compound & symmetry & method & remark & theoretical bandgap [eV] & experimental value \\
\hline
AlCoSm$_{2}$O$_{6}$ & No. 14 & r²SCAN+U & 4f levels left out & 2.9 & - \\
ZrRhPb & P-62m & r²SCAN+rVV10 & - & 0.0 & - \\
CuRbBr$_{2}$ & No. 84 & DD-r²SCANH with spin-orbit coupling & - & 5.7 & - \\
CdCl2-type CdBr$_{2}$ & - & TASK & - & 4.8 & band gap 4.47 eV \\
LiOH & No. 142 & HSE06 & - & 6.6 & - \\
RbAu & Pm-3m & G0W0 with spin-orbit coupling & - & 1.3 & - \\
GaPt$_{3}$Y$_{2}$ & No. 166 & PBE & - & 0.0 & - \\
ZrLuO$_{3}$Cl & No. 129 & HSE06 & - & 5.3 & - \\
NbHS$_{2}$ & No. 194 & HSE06 & - & 2.4 & - \\
phenakite-type Be$_{2}$GeO$_{4}$ & - & r²SCAN+rVV10 & - & 4.9 & - \\
CsF3 & I4/mcm & HSE06 & - & 4.5 & - \\
LuAl$_{3}$B$_{4}$O$_{12}$ & No. 155 & DD-r²SCANH with spin-orbit coupling & - & 9.6 & - \\
PtGeS & Pca21 & HSE06 & - & 1.4 & - \\
GaLiO$_{2}$ & No. 141 & HSE06 & - & 5.3 & GaLiO2 (orthorhombic, Pna21): band gap 5.6 eV \\
LiPHF5 & P1 & HSE06 & - & 9.8 & - \\
CsAt & No. 225 & HSE06 & - & 4.1 & - \\